Computed values

compound; space group; functional; ΔH_f [eV atom⁻¹]
Cd₂SnSiAs₄; I4̄, No. 82; r2SCAN+rVV10; -0.2